Simulation summary

scandium orthophosphate (ScPO4) (Cmcm)
functional: r2SCAN
B_0: 102 GPa

InCd2TlBr6 (C2/c)
functional: r2SCAN+rVV10
magnitude of e²qQ/h at the In site: 37.8 MHz
In NQR frequency ν_NQR (highest line): 6.30 MHz

AlY6Sb2 (P-62m)
functional: r2SCAN+rVV10
DOS at E_F: 0.69 per eV per atom

Na2UO5B (Cmcm)
functional: HSE06
theoretical E_g^dir: 3.56 eV

Ag2ICl2 (Immm)
functional: r2SCAN+rVV10
DOS at E_F: 0.39 per eV per atom

ScPd8Al2 (Immm)
functional: r2SCAN
avg. Im ε_inter for λ from 800 to 2500 nm: 36

IrRhSr6 (Amm2)
functional: r2SCAN+rVV10
B_0: 22 GPa

ditellurium bromide (Te2Br) (Cm)
functional: r2SCAN+rVV10
convex hull distance ΔE_hull: 15 meV per atom
crystal binding energy relative to isolated atoms: 2.33 eV per atom
crystallographic density D_x: 5.48 g cm⁻³
formation energy E_f calculated with spin–orbit coupling (SOC): -0.168 eV per atom
experiment: Te2Br (orthorhombic, Pnma): density = 5.8 g/cm³; Te2Br (phase not stated): formation enthalpy = -48.2 kJ/mol (298 K, e.m.f. of galvanic cells)

Fe15Mn (Pm-3m)
functional: r2SCAN
interband part of Im ε(ω) at a photon energy of 0.5 eV: 81
interband part of Im ε(ω) at a photon energy of 0.75 eV: 44
interband part of Im ε(ω) at a photon energy of 1 eV: 42
interband part of Im ε(ω) at a photon energy of 1.25 eV: 42
interband part of Im ε(ω) at a photon energy of 1.5 eV: 33
interband part of Im ε(ω) at a photon energy of 2 eV: 19

Ir3CaGe7 (R-3c)
functional: r2SCAN
resistivity × MFP, worst axis: 57.4 ×10⁻¹⁶ Ω m²

Cu5Pd7La (Imm2)
functional: r2SCAN
width of the hyperbolic frequency range: 0.00 eV
avg. Im ε_inter for λ from 800 to 2500 nm: 37

InPdSm (P-62m)
functional: r2SCAN
average net Bader charge per Sm atom: 1.50 e
average net Bader charge per Pd atom: -1.29 e
average net Bader charge per In atom: -0.21 e

ZnCrO5P (C2/c)
functional: r2SCAN+U
principal EFG component V_zz at the Zn site: -13.6 ×10²¹ V/m²
quadrupole asymmetry parameter for zinc: 0.38
magnitude of e²qQ/h at the Zn site: 40.0 MHz
Zn NQR frequency ν_NQR (highest line): 11.7 MHz
principal EFG component V_zz at the Cr site: -10.5 ×10²¹ V/m²
quadrupole asymmetry parameter for chromium: 0.18

kesterite SnBeCu2Se4
functional: r2SCAN
electron effective mass m_n* (density of states): 0.12 m_0
effective density of states for electrons at room temperature: 1.1e+18 cm⁻³
energy offset of the second conduction band from the first: 1.53 eV
hole eff. mass: 0.82 m_0
m_h* (DOS): 1.9 m_0
valence-band effective DOS at room temperature: 6.7e+19 cm⁻³

CuRhMgSr (R3m)
functional: r2SCAN
width of the hyperbolic frequency range: 0.00 eV
avg. Im ε_inter for λ from 800 to 2500 nm: 18

RhNi2Sr (R-3m)
functional: r2SCAN
partial DOS of Sr 4d states at E_F per eV and Sr atom: 0.12
partial DOS of Ni 3d states at E_F per eV and Ni atom: 1.90
partial DOS of Rh 4d states at E_F per eV and Rh atom: 2.15

Ru2YGeP (I4mm)
functional: r2SCAN
avg. Im ε_inter for λ from 800 to 2500 nm: 18

Ga3Mn4Ti2 (C2/m)
functional: r2SCAN
volume per atom: 14.9 Å³ per atom

SrEuH2Cl2 (P4mm)
functional: r2SCAN
electron effective mass m_n* (density of states): 0.40 m_0
effective density of states for electrons at room temperature: 6.3e+18 cm⁻³
separation between the lowest conduction band and the next one of the same spin: 0.93 eV
spin splitting between the conduction band edges: 0.19 eV
m_h* (DOS): 45 m_0
valence-band effective DOS at room temperature: 7.6e+21 cm⁻³

V2MnNiIr2Al2 (P-4m2)
functional: r2SCAN
plasma frequency: 3.79 eV
rms electron group velocity at E_F: 3.41 ×10⁵ m/s
resistivity–mean free path product (ρλ): 12.4 ×10⁻¹⁶ Ω m²
minimum plasma energy ħω_p: 3.31 eV
plasma frequency along the direction where it is highest: 4.60 eV
ρλ product along the best axis: 9.60 ×10⁻¹⁶ Ω m²

VPaKO4 (Imma)
functional: r2SCAN+U
volume per atom: 15.8 Å³ per atom

MgCu2O4 (I4_1/a)
functional: r2SCAN shifted to the HSE06 gap
long-wavelength limit of the optical refractive index n_∞: 2.76
electronic contribution to the dielectric constant: 7.60
refractive index at 589 nm: 3.21
birefringence in the long-wavelength limit: 0.525
birefringence value (Δn) at λ = 589 nm: 0.663
direct absorption edge (α = 1 μm⁻¹): 2.31 eV

SbOF3 (P2_12_12_1)
functional: HSE06
theoretical band gap: 4.16 eV

Sn2Ag6Ca (P4/mmm)
functional: r2SCAN
volume per atom: 21.5 Å³ per atom

Rb2YInCl6 (P21/c)
functional: r2SCAN+rVV10
4p-projected electron count per Rb site in the occupied bands: 6.0
occupied Rb 4p band center relative to the valence band maximum: -9.85 eV
4d-projected electron count per Y site in the occupied bands: 1.6
5s-projected electron count per In site in the occupied bands: 1.9
occupied In 5s band center relative to the valence band maximum: -1.89 eV
5p-projected electron count per In site in the occupied bands: 0.8

Ir2Fe (C2/m)
functional: r2SCAN
DOS at E_F: 0.79 per eV per atom

Ba5PN5 (C2/m)
functional: r2SCAN
magnetization: 0.00 T
spin polarization at the Fermi level: 74 %

MgCuO2 (I4_1/amd)
functional: r2SCAN+U
formation energy per atom: -1.90 eV per atom

Ir2NiTa (P4/mmm)
functional: r2SCAN
5d-projected electron count per Ta site in the occupied bands: 3.9
Ta 5d-band center vs. E_F (occupied states): -4.01 eV
3d-projected electron count per Ni site in the occupied bands: 8.8
Ni 3d-band center vs. E_F (occupied states): -2.31 eV
5d-projected electron count per Ir site in the occupied bands: 8.0
Ir 5d-band center vs. E_F (occupied states): -3.65 eV

Mn2Ca3N4 (Pnna)
functional: r2SCAN shifted to the HSE06 gap
index of refraction along a at a wavelength of 589 nm: 2.76
refractive index n_b at 589 nm: 2.73
refractive index at 589 nm for light polarized along c: 2.66

IrBa (R-3m)
functional: r2SCAN+rVV10
crystallographic density D_x: 7.70 g cm⁻³

FeAgTl2F6 (R-3)
functional: r2SCAN+U
volume per atom: 16.1 Å³ per atom